First-principles data

Within r2SCAN on HSE06 geometries, an interstitial lithium atom paired with a substitutional gold impurity (Li_i–Au_Si) in Si (charge -1, spin 1/2, about C1 symmetry, nucleus: Au with 4 Si at 2.35 to 2.44 Å and 1 Li at 2.44 Å, part of the defect, 2.44 Å from the atom with the most spin) (remark: transition-metal guests' couplings missed their lab check; the orbital term is left out, and may be large) is found to have a ¹⁹⁷Au isotropic hyperfine coupling constant of -19.9 MHz and a gold-197 anisotropic hf parameter b (A∥ = a + 2b) of 17.2 MHz.